Simulation summary

crystal, space group, functional, remark, LO phonon at Γ [cm⁻¹]
cubic SrTiO3, Pm-3m, HSEsol, the highest of several, 805
rock-salt TiN, Fm-3m, DFT (PBE), "the same as its TO mode, since it is a metal in this method", 506
2H-WSe2, P63/mmc, r²SCAN0, the highest of several in any direction, 325
perovskite YTiO3, -, PBE0, the highest of several in any direction, 697
perovskite KMgF3, "Pm-3m, No. 221", B3LYP, the highest of several, 535
HgCr2S4, Fd-3m, r2SCAN meta-GGA, the highest of several; with HSE06's ε∞, 376
β-K2CrO4, -, r²SCAN0, the highest of several in any direction, 1039
delafossite CuGaO2, R-3m, r²SCAN0, the highest of several in any direction, 792